Computed values

The reaction [C4H11O2Si]* + Mo(CO)6 → [C4H11O2Si]Mo(CO)5* + CO at a full inhibitor layer of butyltrihydroxysilane (bound by Si(nBu)(OH)3 + H* → SiC4H11O2* + H2O; 2.8 per nm²) on a-SiO2 (4.1 OH/nm²) (1.45 nm² cell) was studied in ωB97M-V//r²SCAN+rVV10 (remark: not checked against measurements; one patch of a glass that a learned potential made; the separated products may be too high; the slab has a lower form), where its reaction energy including product desorption, relative to the separated reactants equals 0.24 eV. Tricarbonyl(trimethylenemethane)ruthenium adsorbed on a full inhibitor layer of ethanethiol (bound by EtSH → C2H5S* + ½ H2; 6.3 per nm²) on Ru(0001) (clean surface) (1.57 nm² cell) was studied in rev-vdW-DF2//r²SCAN+rVV10 (remark: not checked against measurements), where its molecular adsorption energy (negative if bound) equals -0.28 eV. Within DFT-HSE06, Hf0.5Zr0.5O2, tetragonal, S.G. P42/nmc, cation sites 9.38% Ga and 9.38% V (stress-free, one quasi-random Hf13Zr13Ga3V3O64 cell) (remark: not checked against measurements; the tetragonal cell is distorted, and is tetragonal only on average) is found to have a shortest edge length of the pseudo-cubic unit cell of 5.027 Å, a second-longest pseudocubic lattice parameter of 5.059 Å and a maximum pseudocubic lattice parameter of 5.295 Å. Within rev-vdW-DF2//r²SCAN+rVV10, the reaction HF(g) → HF(surface, split or whole) on amorphous HfO2, initial OH coverage 6.7 nm⁻², adsorbed HF amount 5.0 nm⁻² (1.20 nm² cell) (remark: not checked against measurements; a rebuilt layer, which a real surface needn't reach; one patch of a glass that a learned potential made) is found to have a ΔE_r averaged over coverage from 0 to this value of -1.30 eV and an average ΔE of reaction over the coverage range from 3.3 per nm² to the present coverage of -1.15 eV. Within HSE06 on r²SCAN geometries, a Ga atom (bonded to 4 O; 3.79 Å from the defect) at interstitial H (charge -1; as H on metal; nearest metals In at 1.9 Å, In at 1.9 Å, Zn at 2.9 Å, Ga at 3.1 Å and Zn at 3.7 Å) in amorphous phase of InGaZnO4 (270 K/ps quench) (remark: such values missed their lab check; a learned potential made the glass; usually not the lowest form at this charge) is found to have a NQCC C_Q for Ga-71 of 36.9 MHz. Within DFT-HSE06, Al substituting for Ti neighboring an O vacancy (Al_Ti–V_O) in anatase (titanium dioxide) (charge +2, spin 1/2, about C1 symmetry, nucleus: Ti with 6 O at 1.82 to 2.11 Å, 2.11 Å from the atom with the most spin) (remark: the defect's images may have set the spin's place) is found to have a ⁴⁷Ti Fermi contact term a_iso of 2.74 MHz, an anisotropic HFCC b(⁴⁷Ti) in A∥ = A_iso + 2b of -0.17 MHz, a nuclear quadrupole coupling constant C_Q of ⁴⁷Ti of 20.0 MHz, a quadrupolar asymmetry parameter η_Q of 0.44, a spin-up minus spin-down electron count in the atom's Voronoi cell of -0.020 electrons and a spin-up minus spin-down s occupation in the atom's PAW sphere of -0.001 electrons. Within HISS, a regular In-O bond near the interface of amorphous Al2O3 on amorphous InGaZnO4 (2.0 Å into the amorphous InGaZnO4 from interface 1, total charge 0, reaction: among the atoms of In-O + HF, a step that breaks In-O, In-O, In-O, In-O, Zn-O, O-Al and O-H and forms In-O, In-O, In-F, In-O, O-Al, O-Al and O-H) (remark: one path at one site in one model; may include a change elsewhere in the stack; not checked against measurements) is found to have an initial-state energy on the reaction path, measured from the bare neutral site and isolated HF of -0.81 eV and an E_FS relative to neutral site + HF(g) of -1.55 eV. one H2 molecule on free-standing monolayer 1H-WS2 with two S vacancies, one in each face and as close as they can be was studied in rev-vdW-DF2 on r²SCAN+rVV10 geometries (remark: r2SCAN+rVV10 missed its lab check on the few such cases measured; the molecule can also react with the sheet), where its E_ad at the equilibrium physisorption distance (negative means bound) equals -0.078 eV.